Calculations on cubic ScSn₂ (No. 227) with DFT-PBEsol yield a formation energy per atom of -0.1 eV per atom.
With DFT-r2SCAN, we obtain for monoclinic VNi₃Si₄ (No. 6) (remark: doubtful: it includes the strain energy of another functional's geometry) a formation energy per atom of -0.4 eV per atom.
With SCAN, we obtain for low-cristobalite AlPO₄ (remark: doubtful: it includes the strain energy of another functional's geometry) a formation energy per atom of -3.0 eV per atom. Experiment gives AlPO4 (phase not stated) a formation enthalpy of -2.9949 eV/atom (single crystal, 298 K).
With DFT-PBE, we obtain for HfNbSi2O8 (P2) a formation energy per atom of -2.7 eV per atom.